Relaxed structures from a DFT study of these cases:
- an As dangling bond (backed by three Ga) with added OH near the interface of HfO2 on GaAs(110)
- an As dangling bond (backed by three Ga) near the interface of HfO2 on GaAs(110)

They can include metastable forms and reference structures, such as a clean host or a free molecule. Learned potentials proposed many of the starting structures, and made any amorphous part.

A periodic cell (As48Ga48H4Hf39O79), relaxed in r2SCAN:
218
Lattice="11.3358 0 0 0 12.0234 0 -0.0142 0.5917 27.5038" pbc="T T T"
As 7.09 0.082 0.016
Ga 8.233 2.252 0.097
As 1.238 0.117 0.288
As 6.904 4.34 0.28
Ga 2.815 2.05 0.432
As 1.258 4.004 0.421
As 7.367 8.367 0.377
Ga 8.503 6.15 0.529
Ga 8.793 10.385 0.52
Ga 2.637 10.163 0.559
As 1.29 8.076 0.728
Ga 2.561 5.983 0.807
Ga 5.841 0.184 2.197
As 9.793 2.166 2.202
Ga 5.627 8.24 2.299
As 4.283 10.259 2.345
Ga 0.031 0.249 2.397
As 4.292 2.12 2.406
Ga 11.261 4.093 2.444
Ga 5.662 4.168 2.404
As 4.295 6.185 2.46
As 9.901 6.171 2.522
As 9.995 10.257 2.596
Ga 11.259 8.193 2.699
As 7.063 0.17 4.349
Ga 8.499 2.155 4.308
As 7.076 8.201 4.335
As 1.433 0.219 4.42
Ga 2.91 2.172 4.434
As 7.068 4.148 4.415
As 1.441 4.165 4.384
Ga 2.858 10.238 4.395
Ga 2.854 6.188 4.47
Ga 8.445 6.164 4.473
Ga 8.477 10.221 4.494
As 1.464 8.204 4.554
As 9.919 2.185 6.332
Ga 0.009 0.19 6.441
Ga 5.673 0.18 6.371
Ga 0.015 4.184 6.382
Ga 5.677 4.172 6.443
As 9.916 6.189 6.436
Ga 5.664 8.209 6.382
As 4.244 10.211 6.414
As 4.26 2.177 6.468
As 4.275 6.185 6.461
Ga 0.004 8.195 6.525
As 9.929 10.199 6.475
Ga 8.508 2.187 8.352
As 1.445 4.197 8.37
As 7.084 4.183 8.445
Ga 8.499 6.194 8.443
As 7.082 8.208 8.403
Ga 2.826 10.214 8.439
As 7.104 12.191 8.361
As 1.399 0.183 8.477
Ga 2.832 2.172 8.467
Ga 2.86 6.198 8.479
As 1.435 8.187 8.505
Ga 8.531 10.192 8.49
As 9.967 2.209 10.33
Ga 5.666 12.197 10.344
Ga 0.053 4.207 10.363
Ga 5.624 4.181 10.441
As 9.919 6.181 10.44
Ga 5.642 8.239 10.41
As 4.228 2.161 10.48
As 4.256 6.213 10.499
Ga 0.042 8.15 10.529
As 4.194 10.222 10.458
As 9.983 10.166 10.5
Ga 0.014 12.212 10.538
As 7.268 12.191 12.211
Ga 8.487 2.284 12.252
As 1.51 4.182 12.329
As 7.019 4.201 12.443
Ga 8.378 6.221 12.356
As 7.015 8.236 12.42
Ga 8.563 10.127 12.497
Ga 2.734 10.216 12.495
Ga 2.9 2.142 12.587
Ga 2.965 6.155 12.63
As 1.446 8.123 12.565
As 1.358 12.238 12.636
Ga 5.67 12.116 13.946
As 10.008 2.338 14.201
Ga 11.313 4.501 14.156
As 9.657 6.246 14.413
Ga 11.175 8.194 14.425
As 4.156 10.236 14.409
Ga 5.676 4.181 14.537
Ga 5.64 8.245 14.483
As 4.333 2.078 14.574
Ga 11.114 12.227 14.632
As 4.267 6.202 14.734
As 9.784 10.189 14.682
H 8.953 2.4 15.285
O 1.14 5.045 15.447
O 6.485 11.694 15.606
H 6.625 8.448 15.677
O 7.006 4.151 15.972
O 0.412 8.018 16.32
O 0.082 0.724 16.514
Hf 4.374 11.929 16.627
Hf 8.322 5.635 16.752
Hf 1.589 6.255 16.829
O 8.667 7.901 17.235
O 9.071 3.834 17.303
Hf 10.254 9.068 17.347
Hf 7.238 11.627 17.399
O 3.086 1.197 17.47
O 5.856 1.212 17.479
O 6.529 6.325 17.468
O 2.745 10.757 17.502
Hf 6.934 2.879 17.631
O 8.53 1.325 17.698
Hf 10.393 2.339 17.655
O 2.922 4.923 17.7
O 3.263 7.492 17.675
O 5.38 10.518 17.774
O 8.988 10.664 17.814
O 5.114 3.806 17.912
O 0.272 5.551 18.075
Hf 4.656 5.957 18.085
Hf 1.3 12.195 18.062
O 1.086 2.473 18.206
Hf 3.221 3.026 18.384
Hf 3.727 9.304 18.51
O 0.077 10.423 18.685
O 8.732 5.957 18.76
Hf 7.447 7.585 18.971
O 10.814 0.935 19.134
O 10.645 7.949 19.07
O 5.317 7.808 19.289
O 7.258 11.765 19.502
Hf 9.334 11.683 19.616
O 7.176 3.234 19.667
O 10.427 3.463 19.674
Hf 10.567 5.943 19.659
O 2.175 9.087 19.894
O 7.762 9.278 19.943
O 1.946 0.68 19.982
O 4.354 2.158 20.046
O 2.268 3.763 20.046
O 4.934 5.281 20.04
O 4.247 10.336 20.254
Hf 0.734 2.416 20.436
Hf 0.19 9.161 20.394
Hf 6.309 10.45 20.702
Hf 8.793 3.393 20.939
O 7.277 6.819 20.862
O 8.931 1.247 20.975
Hf 5.539 3.478 20.966
O 0.699 6.399 21.048
O 10.156 10.61 21.109
Hf 3.506 0.594 21.237
O 9.435 5.279 21.247
Hf 5.302 6.851 21.356
O 3.32 7.079 21.489
Hf 2.293 5.169 21.561
O 5.443 12.11 21.593
O 10.067 8.035 21.697
Hf 3.162 9.17 21.788
O 5.341 8.848 22.005
O 0.161 1.279 22.076
O 0.905 3.7 22.106
O 7.234 4.333 22.134
O 4.114 4.274 22.26
O 1.165 8.919 22.258
O 7.559 10.866 22.376
O 2.892 1.873 22.568
Hf 8.208 6.25 22.612
O 3.047 11.077 22.562
O 5.937 2.317 22.701
Hf 9.205 9.563 22.756
Hf 9.667 0.871 22.863
O 9.334 2.974 22.863
Hf 0.227 7.249 23.073
O 5.925 6.505 23.254
O 1.797 5.88 23.388
O 7.772 8.242 23.386
Hf 6.248 12.296 23.392
O 10.02 6.048 23.637
Hf 0.945 2.405 23.736
O 10.051 11.127 23.808
Hf 4.217 3.016 23.962
Hf 7.609 3.165 24.011
O 3.543 8.865 23.987
O 7.916 1.124 24.058
Hf 5.894 8.662 24.137
O 10.279 8.6 24.19
O 5.483 10.647 24.262
O 4.573 0.956 24.487
O 7.845 5.287 24.504
O 10.715 1.436 24.609
Hf 3.416 11.35 24.557
O 1.728 12.442 24.656
O 2.422 3.184 24.844
O 4.004 5.001 24.802
O 0.191 4.191 24.872
O 5.926 3.481 25.024
Hf 5.817 5.621 25.207
O 0.9 7.277 25.168
Hf 2.032 5.225 25.286
O 1 9.866 25.344
Hf 9.839 5.056 25.38
Hf -0.009 11.668 25.387
O 5.473 7.492 25.651
Hf 2.587 8.511 25.698
O 8.837 3.337 25.8
Hf 10.762 8.578 26.084
O 6.969 9.469 26.064
H 6.792 10.426 26.125
O 3.441 10.306 26.342
O 3.046 6.707 26.453
O 9.776 6.763 26.55
O 10.069 10.445 26.625
H 3.872 2.645 26.799

A periodic cell (As48Ga48H4Hf39O79), relaxed in HSE06:
218
Lattice="11.3358 0 0 0 12.0234 0 -0.0142 0.5917 27.5038" pbc="T T T"
As 7.097 0.081 0.029
Ga 8.235 2.256 0.102
As 1.238 0.118 0.298
As 6.906 4.343 0.284
Ga 2.817 2.049 0.439
As 1.264 4.004 0.433
As 7.37 8.375 0.397
Ga 8.506 6.152 0.536
Ga 8.807 10.391 0.528
Ga 2.639 10.166 0.563
As 1.292 8.076 0.739
Ga 2.568 5.984 0.811
Ga 5.848 0.187 2.204
As 9.793 2.171 2.205
Ga 5.633 8.247 2.31
Ga 0.034 0.256 2.407
As 4.297 2.121 2.413
Ga 5.665 4.171 2.409
As 4.286 10.266 2.352
Ga 11.262 4.098 2.453
As 4.301 6.191 2.467
As 9.904 6.175 2.529
As 10.002 10.263 2.609
Ga 11.261 8.197 2.712
Ga 8.503 2.159 4.314
As 7.078 8.207 4.345
As 1.437 0.226 4.429
As 7.067 0.175 4.357
Ga 2.916 2.178 4.442
As 1.446 4.169 4.391
As 7.07 4.152 4.421
Ga 2.863 10.245 4.401
Ga 2.86 6.192 4.477
Ga 8.447 6.169 4.482
Ga 8.479 10.225 4.505
As 1.471 8.209 4.563
As 9.923 2.191 6.338
Ga 0.013 0.197 6.449
Ga 5.678 0.185 6.379
Ga 0.019 4.19 6.389
As 9.92 6.194 6.443
Ga 5.669 8.215 6.39
As 4.248 10.217 6.421
As 4.264 2.182 6.477
Ga 5.682 4.177 6.451
As 4.28 6.19 6.469
Ga 0.009 8.2 6.533
As 9.934 10.205 6.484
Ga 8.513 2.193 8.359
As 1.451 4.203 8.377
As 7.086 8.215 8.411
Ga 2.831 10.221 8.446
As 7.109 12.197 8.369
As 1.401 0.189 8.487
Ga 2.836 2.177 8.476
As 7.089 4.189 8.455
Ga 2.866 6.204 8.487
Ga 8.504 6.201 8.451
As 1.44 8.193 8.513
Ga 8.537 10.198 8.501
As 9.973 2.216 10.336
Ga 0.059 4.215 10.37
Ga 5.627 4.188 10.45
As 9.924 6.187 10.448
Ga 5.647 8.248 10.417
Ga 5.671 12.202 10.352
As 4.233 2.167 10.489
As 4.261 6.221 10.506
Ga 0.049 8.156 10.538
As 4.197 10.229 10.468
As 9.99 10.171 10.509
Ga 0.018 12.219 10.549
As 7.282 12.196 12.212
Ga 8.491 2.295 12.257
As 1.519 4.189 12.335
Ga 8.382 6.227 12.362
As 7.018 8.242 12.427
As 7.02 4.209 12.454
Ga 8.571 10.128 12.505
Ga 2.738 10.223 12.504
Ga 2.904 2.146 12.595
Ga 2.973 6.162 12.636
As 1.451 8.128 12.573
As 1.36 12.245 12.648
Ga 5.687 12.117 13.95
As 10.015 2.354 14.203
Ga 11.325 4.514 14.164
As 9.664 6.256 14.416
Ga 11.184 8.203 14.437
As 4.166 10.245 14.413
Ga 5.643 8.25 14.49
As 4.347 2.075 14.573
Ga 5.68 4.186 14.551
Ga 11.118 12.243 14.642
As 4.268 6.207 14.742
As 9.795 10.199 14.687
H 8.967 2.422 15.294
O 1.137 5.054 15.466
O 6.473 11.701 15.624
H 6.637 8.443 15.684
O 7.001 4.156 15.991
O 0.413 8.028 16.329
O 0.084 0.745 16.522
Hf 4.375 11.943 16.634
Hf 8.322 5.637 16.76
Hf 1.597 6.266 16.839
O 8.667 7.902 17.243
O 9.062 3.832 17.315
Hf 10.249 9.072 17.356
Hf 7.232 11.627 17.414
O 3.084 1.215 17.472
O 5.861 1.215 17.492
O 6.534 6.326 17.484
O 2.749 10.776 17.514
Hf 6.934 2.882 17.648
O 8.532 1.327 17.716
Hf 10.391 2.344 17.667
O 2.93 4.932 17.706
O 3.268 7.499 17.687
O 5.375 10.528 17.782
O 8.981 10.665 17.822
O 5.116 3.811 17.933
O 0.287 5.577 18.096
Hf 4.659 5.961 18.096
Hf 1.304 12.216 18.07
O 1.086 2.479 18.219
Hf 3.22 3.037 18.397
Hf 3.723 9.316 18.517
O 0.065 10.436 18.693
O 8.738 5.962 18.762
Hf 7.45 7.582 18.976
O 10.823 0.946 19.14
O 10.643 7.963 19.084
O 5.317 7.8 19.296
O 7.266 11.763 19.512
Hf 9.34 11.697 19.616
O 7.175 3.235 19.683
O 10.427 3.469 19.682
Hf 10.569 5.955 19.67
O 2.173 9.107 19.903
O 7.74 9.275 19.946
O 1.952 0.697 19.989
O 4.349 2.169 20.06
O 2.264 3.775 20.053
O 4.928 5.286 20.055
O 4.255 10.327 20.26
Hf 0.735 2.426 20.443
Hf 0.186 9.177 20.403
Hf 6.31 10.454 20.713
Hf 8.793 3.399 20.947
O 7.276 6.82 20.869
O 8.942 1.254 20.983
Hf 5.537 3.485 20.979
O 0.696 6.394 21.066
O 10.145 10.616 21.112
Hf 3.507 0.606 21.249
O 9.428 5.287 21.252
Hf 5.303 6.864 21.352
O 3.322 7.086 21.499
Hf 2.295 5.171 21.577
O 5.44 12.114 21.601
O 10.076 8.052 21.704
Hf 3.158 9.175 21.796
O 5.334 8.852 22.019
O 0.162 1.292 22.082
O 0.918 3.699 22.117
O 7.235 4.329 22.14
O 4.113 4.27 22.273
O 1.164 8.922 22.259
O 7.552 10.865 22.385
O 2.892 1.874 22.587
Hf 8.199 6.251 22.621
O 3.049 11.085 22.559
O 5.934 2.32 22.714
Hf 9.205 9.571 22.764
Hf 9.671 0.883 22.872
O 9.327 2.978 22.869
Hf 0.223 7.254 23.076
O 5.933 6.51 23.251
O 1.796 5.891 23.398
O 7.773 8.25 23.394
Hf 6.248 12.299 23.397
O 10.01 6.061 23.644
Hf 0.957 2.401 23.742
O 10.048 11.136 23.812
Hf 4.217 3.013 23.975
Hf 7.608 3.167 24.019
O 3.533 8.901 24.001
O 7.916 1.129 24.057
Hf 5.893 8.667 24.137
O 10.28 8.608 24.194
O 5.49 10.651 24.275
O 4.576 0.951 24.488
O 7.843 5.284 24.507
O 10.724 1.436 24.611
Hf 3.422 11.342 24.558
O 1.729 12.43 24.666
O 4.002 4.998 24.81
O 2.421 3.19 24.854
O 0.192 4.203 24.882
O 5.926 3.489 25.028
Hf 5.812 5.623 25.204
O 0.896 7.285 25.174
Hf 2.029 5.226 25.291
Hf 9.838 5.062 25.382
O 0.992 9.864 25.361
Hf -0.007 11.668 25.393
O 5.467 7.492 25.637
Hf 2.578 8.516 25.709
O 8.837 3.346 25.809
Hf 10.762 8.578 26.088
O 6.936 9.467 26.117
H 6.765 10.422 26.169
O 3.432 10.31 26.348
O 3.039 6.711 26.456
O 9.771 6.765 26.556
O 10.068 10.447 26.629
H 3.881 2.643 26.807

A periodic cell (As48Ga48H4Hf39O79, charge -1, net moment 1 μB), relaxed in HSE06:
218
Lattice="11.3358 0 0 0 12.0234 0 -0.0142 0.5917 27.5038" pbc="T T T"
As 7.047 0.092 0.018
Ga 8.205 2.257 0.105
As 1.242 0.116 0.339
As 6.894 4.347 0.293
Ga 2.829 2.042 0.458
As 1.333 4.032 0.453
Ga 8.68 10.341 0.497
Ga 8.498 6.139 0.617
As 7.311 8.269 0.601
Ga 2.628 10.149 0.592
As 1.26 8.069 0.749
Ga 2.623 6.032 0.8
Ga 5.832 0.164 2.21
As 9.798 2.165 2.206
Ga 11.328 0.219 2.416
As 4.298 2.106 2.436
Ga 5.66 4.162 2.414
Ga 5.688 8.218 2.45
As 4.294 10.223 2.382
Ga 11.304 4.07 2.46
As 4.309 6.191 2.513
As 9.938 6.122 2.574
As 9.938 10.22 2.585
Ga 11.241 8.175 2.725
Ga 8.504 2.148 4.313
As 1.416 0.194 4.44
As 7.067 0.159 4.365
As 1.453 4.14 4.419
As 7.065 4.136 4.435
Ga 2.862 10.226 4.412
Ga 2.908 2.145 4.453
Ga 8.458 6.143 4.509
Ga 2.849 6.173 4.492
As 7.088 8.183 4.477
Ga 8.477 10.207 4.527
As 1.46 8.195 4.576
As 9.916 2.172 6.349
Ga 5.679 0.165 6.387
Ga 0.018 4.165 6.405
As 4.242 10.199 6.443
Ga 0.011 0.18 6.466
As 4.259 2.157 6.489
Ga 5.672 4.158 6.457
As 4.268 6.172 6.492
As 9.925 6.171 6.472
Ga 0.007 8.183 6.546
Ga 5.661 8.194 6.468
As 9.935 10.19 6.504
Ga 8.505 2.175 8.366
As 1.446 4.181 8.393
As 7.103 12.178 8.383
Ga 2.834 2.158 8.488
As 7.08 4.172 8.463
Ga 2.857 6.185 8.503
Ga 8.499 6.181 8.469
As 1.436 8.178 8.529
As 7.085 8.198 8.469
Ga 2.826 10.207 8.462
Ga 8.534 10.183 8.516
As 1.396 12.198 8.506
As 9.962 2.2 10.345
Ga 0.051 4.195 10.379
Ga 5.667 12.187 10.365
As 4.23 2.151 10.499
Ga 5.622 4.174 10.457
As 4.254 6.206 10.521
As 9.919 6.17 10.462
Ga 0.041 8.142 10.549
Ga 5.639 8.234 10.457
As 4.189 10.216 10.485
As 9.983 10.158 10.523
Ga 0.011 12.206 10.563
As 7.269 12.184 12.23
Ga 8.482 2.281 12.266
As 1.515 4.172 12.335
Ga 8.373 6.215 12.37
As 7.012 4.196 12.458
As 7.013 8.232 12.459
Ga 8.565 10.121 12.52
Ga 2.725 10.21 12.514
Ga 2.9 2.132 12.602
Ga 2.962 6.148 12.645
As 1.441 8.115 12.582
As 1.352 12.234 12.658
Ga 5.668 12.105 13.965
As 10.011 2.345 14.203
Ga 11.321 4.503 14.159
As 9.665 6.245 14.412
Ga 11.173 8.199 14.444
As 4.148 10.234 14.425
Ga 5.626 8.242 14.512
As 4.33 2.065 14.582
Ga 5.666 4.171 14.551
As 4.26 6.195 14.743
As 9.786 10.195 14.69
Ga 11.112 12.234 14.653
H 8.967 2.422 15.293
O 1.146 5.063 15.437
O 6.449 11.679 15.635
H 6.601 8.441 15.72
O 6.99 4.138 15.972
O 0.398 8.03 16.327
O 0.08 0.728 16.52
Hf 8.312 5.629 16.744
Hf 4.364 11.923 16.66
Hf 1.584 6.262 16.832
O 8.655 7.891 17.213
O 9.052 3.827 17.294
Hf 10.23 9.06 17.372
Hf 7.234 11.633 17.42
O 3.075 1.201 17.486
O 5.844 1.212 17.492
O 6.511 6.297 17.467
O 2.721 10.763 17.52
Hf 6.914 2.878 17.637
O 8.514 1.332 17.674
Hf 10.379 2.345 17.669
O 2.906 4.921 17.696
O 3.229 7.488 17.678
O 5.357 10.536 17.818
O 8.972 10.658 17.813
O 5.095 3.809 17.918
O 0.268 5.552 18.065
Hf 4.63 5.952 18.095
Hf 1.287 12.213 18.082
O 1.076 2.47 18.208
Hf 3.203 3.031 18.402
Hf 3.677 9.299 18.542
O 8.752 5.96 18.717
O 0.012 10.451 18.736
Hf 7.415 7.555 18.949
O 10.807 0.939 19.134
O 10.64 7.96 19.08
O 5.275 7.789 19.266
O 7.285 11.775 19.503
Hf 10.571 5.957 19.645
Hf 9.358 11.664 19.629
O 7.151 3.222 19.668
O 10.409 3.433 19.651
O 2.139 9.098 19.912
O 7.682 9.254 19.887
O 1.933 0.711 19.994
O 4.329 2.182 20.058
O 2.239 3.776 20.05
O 4.847 5.276 20.056
O 4.217 10.325 20.264
Hf 0.72 2.433 20.45
Hf 0.147 9.172 20.453
Hf 6.282 10.465 20.666
O 7.223 6.682 20.761
Hf 8.776 3.349 20.923
O 8.951 1.236 20.985
Hf 5.513 3.494 20.984
O 0.694 6.381 21.045
O 9.438 5.237 21.193
O 10.106 10.618 21.166
Hf 3.479 0.625 21.268
Hf 5.286 6.881 21.341
O 3.307 7.094 21.5
Hf 2.295 5.179 21.575
O 5.412 12.129 21.574
O 10.115 8.076 21.703
Hf 3.138 9.187 21.824
O 5.327 8.862 21.99
O 0.167 1.305 22.095
O 0.905 3.71 22.121
O 7.227 4.277 22.113
O 4.101 4.266 22.287
O 1.159 8.922 22.274
O 7.488 10.848 22.326
Hf 8.203 6.16 22.543
O 2.875 1.897 22.605
O 3.009 11.114 22.554
O 5.909 2.317 22.726
Hf 9.687 0.889 22.887
O 9.31 2.977 22.862
Hf 9.157 9.576 22.864
O 7.793 8.086 23.009
Hf 0.211 7.247 23.074
O 5.897 6.482 23.217
O 1.795 5.896 23.396
Hf 6.224 12.288 23.377
O 10.007 6.023 23.603
Hf 0.959 2.428 23.758
O 10.093 11.169 23.837
O 7.9 1.112 24.047
Hf 4.221 3.037 23.998
Hf 7.592 3.156 24.026
Hf 6.131 8.76 24.018
O 3.422 8.954 23.994
O 10.302 8.555 24.19
O 5.421 10.657 24.25
O 4.566 0.965 24.488
O 7.834 5.286 24.474
O 10.718 1.476 24.627
Hf 3.413 11.343 24.559
O 1.712 12.445 24.69
O 4.008 5.052 24.827
O 7.873 9.675 24.77
O 2.423 3.23 24.866
O 0.191 4.235 24.919
O 5.925 3.548 25.028
Hf 5.822 5.716 25.175
O 0.881 7.267 25.207
Hf 2.035 5.272 25.302
H 7.829 10.458 25.322
Hf 9.815 5.085 25.371
O 0.916 9.877 25.401
Hf 11.314 11.703 25.428
O 5.809 7.648 25.59
Hf 2.522 8.558 25.695
O 8.819 3.361 25.81
Hf 10.691 8.597 26.097
O 3.127 6.793 26.446
O 3.382 10.334 26.359
O 9.733 6.765 26.578
O 10.018 10.467 26.661
H 3.886 2.597 26.819

A periodic cell (As48Ga48H4Hf39O79, charge -2), relaxed in HSE06:
218
Lattice="11.3358 0 0 0 12.0234 0 -0.0142 0.5917 27.5038" pbc="T T T"
As 7.088 0.083 0.054
Ga 8.181 2.273 0.131
As 1.262 0.118 0.344
As 6.917 4.4 0.289
As 7.117 8.321 0.304
Ga 2.843 2.048 0.467
As 1.354 4.042 0.475
Ga 8.427 6.311 0.626
Ga 2.661 10.155 0.603
Ga 8.626 10.213 0.577
Ga 2.651 6.037 0.823
As 1.283 8.076 0.758
Ga 5.838 0.171 2.204
As 9.817 2.183 2.214
Ga 0.012 0.234 2.423
As 4.32 2.124 2.439
Ga 5.662 4.195 2.395
Ga 5.837 8.251 2.36
As 4.334 10.211 2.387
Ga 11.298 4.104 2.465
As 9.933 6.149 2.546
As 4.359 6.25 2.512
As 9.975 10.248 2.597
Ga 11.249 8.19 2.735
Ga 8.515 2.162 4.31
As 1.448 0.212 4.442
As 7.087 0.167 4.365
Ga 2.924 2.168 4.448
As 1.474 4.167 4.413
As 7.084 4.157 4.421
Ga 2.892 10.237 4.399
Ga 2.886 6.195 4.478
Ga 8.482 6.168 4.497
As 7.106 8.2 4.476
Ga 8.506 10.213 4.525
As 1.486 8.208 4.577
As 9.937 2.186 6.347
Ga 5.7 0.176 6.38
Ga 0.041 4.181 6.397
Ga 5.697 4.174 6.444
As 4.264 10.21 6.442
Ga 0.034 0.193 6.459
As 4.283 2.173 6.486
As 4.292 6.187 6.493
As 9.946 6.183 6.47
Ga 0.029 8.195 6.54
Ga 5.69 8.209 6.458
As 9.958 10.204 6.51
Ga 8.527 2.186 8.359
As 1.466 4.191 8.392
As 7.122 12.189 8.383
As 1.417 0.185 8.505
Ga 2.857 2.169 8.48
As 7.1 4.183 8.459
Ga 2.879 6.195 8.498
Ga 8.52 6.193 8.462
As 1.456 8.187 8.53
As 7.103 8.209 8.472
Ga 2.847 10.216 8.454
Ga 8.555 10.193 8.514
As 9.979 2.206 10.345
Ga 0.069 4.202 10.374
Ga 5.641 4.181 10.449
Ga 5.686 12.194 10.362
As 4.247 2.158 10.497
As 4.271 6.213 10.523
As 9.935 6.177 10.461
Ga 0.06 8.147 10.546
Ga 5.66 8.24 10.455
As 4.206 10.222 10.484
As 10 10.165 10.526
Ga 0.031 12.212 10.558
As 7.282 12.188 12.233
Ga 8.499 2.284 12.263
As 1.531 4.176 12.334
Ga 8.388 6.218 12.368
As 7.027 4.198 12.455
As 7.028 8.236 12.463
Ga 8.58 10.125 12.519
Ga 2.739 10.212 12.509
Ga 2.914 2.134 12.596
Ga 2.979 6.151 12.647
As 1.454 8.117 12.586
As 1.366 12.236 12.658
Ga 5.675 12.106 13.965
As 10.025 2.346 14.202
Ga -0.001 4.504 14.156
As 9.674 6.242 14.412
Ga 11.181 8.198 14.446
As 4.157 10.233 14.423
Ga 5.679 4.167 14.545
Ga 5.64 8.243 14.514
As 4.337 2.065 14.58
As 4.279 6.191 14.746
As 9.796 10.194 14.691
Ga 11.122 12.233 14.652
H 8.982 2.425 15.294
O 1.161 5.072 15.43
O 6.452 11.679 15.633
H 6.605 8.45 15.727
O 6.997 4.127 15.966
O 0.394 8.029 16.333
O 0.075 0.721 16.52
Hf 8.312 5.622 16.743
Hf 4.356 11.92 16.661
Hf 1.569 6.258 16.844
O 8.65 7.882 17.206
O 9.051 3.821 17.294
Hf 10.222 9.054 17.377
Hf 7.229 11.629 17.421
O 3.064 1.196 17.483
O 5.833 1.204 17.493
O 6.506 6.284 17.454
O 2.711 10.757 17.516
Hf 6.902 2.872 17.636
O 8.501 1.328 17.665
Hf 10.37 2.339 17.677
O 2.888 4.917 17.707
O 3.214 7.479 17.669
O 5.346 10.531 17.811
O 8.964 10.653 17.811
O 5.079 3.8 17.893
O 0.24 5.54 18.057
Hf 4.622 5.941 18.082
Hf 1.276 12.204 18.084
O 1.064 2.462 18.209
Hf 3.189 3.024 18.409
Hf 3.664 9.288 18.54
O 8.74 5.952 18.713
O 0.001 10.44 18.738
Hf 7.401 7.546 18.941
O 10.794 0.926 19.134
O 10.622 7.947 19.081
O 5.263 7.776 19.245
O 7.274 11.77 19.5
Hf 10.555 5.943 19.65
Hf 9.346 11.651 19.638
O 7.138 3.212 19.663
O 10.397 3.421 19.653
O 2.123 9.085 19.904
O 7.668 9.249 19.869
O 1.921 0.705 19.992
O 4.317 2.179 20.05
O 4.847 5.261 20.038
O 2.22 3.767 20.056
O 4.209 10.302 20.256
Hf 0.706 2.422 20.462
Hf 0.131 9.155 20.459
O 7.213 6.675 20.748
Hf 6.271 10.457 20.662
Hf 8.762 3.334 20.931
O 8.938 1.222 20.985
Hf 5.503 3.483 20.994
O 0.678 6.375 21.039
O 9.421 5.225 21.193
O 10.095 10.605 21.17
Hf 3.463 0.625 21.27
Hf 5.272 6.861 21.328
O 3.293 7.08 21.496
Hf 2.269 5.172 21.585
O 5.392 12.115 21.565
O 10.1 8.067 21.711
Hf 3.121 9.177 21.822
O 5.312 8.845 21.982
O 0.148 1.294 22.1
O 0.874 3.703 22.125
O 7.221 4.251 22.112
O 4.079 4.257 22.276
O 1.143 8.908 22.267
O 7.475 10.845 22.311
Hf 8.177 6.15 22.545
O 2.976 11.11 22.531
O 2.846 1.898 22.594
O 5.875 2.301 22.714
Hf 9.668 0.873 22.895
O 9.3 2.961 22.864
Hf 9.142 9.564 22.879
O 7.771 8.077 23
Hf 0.191 7.243 23.093
O 5.909 6.419 23.17
O 1.768 5.882 23.4
Hf 6.198 12.283 23.374
O 9.984 6.02 23.61
Hf 0.925 2.421 23.772
O 10.079 11.159 23.844
O 7.878 1.101 24.042
Hf 4.194 3.025 23.994
Hf 6.101 8.768 23.996
O 3.378 8.967 23.977
Hf 7.594 3.146 24.051
O 10.294 8.554 24.204
O 5.381 10.653 24.221
O 4.532 0.954 24.475
O 7.816 5.282 24.478
Hf 3.371 11.332 24.549
O 10.689 1.465 24.637
O 7.842 9.68 24.731
O 1.684 12.45 24.68
O 3.983 5.032 24.815
O 2.394 3.221 24.864
O 0.161 4.243 24.945
O 5.904 3.527 25.013
Hf 5.795 5.696 25.165
O 0.885 7.27 25.205
Hf 2.013 5.267 25.318
Hf 9.783 5.104 25.395
O 0.924 9.882 25.399
H 7.817 10.397 25.366
O 5.646 7.623 25.489
Hf 11.292 11.688 25.45
Hf 2.532 8.55 25.708
O 8.8 3.36 25.809
Hf 10.697 8.596 26.122
O 3.109 6.772 26.45
O 3.383 10.337 26.35
O 9.732 6.785 26.58
O 10.022 10.451 26.671
H 3.888 2.622 26.815
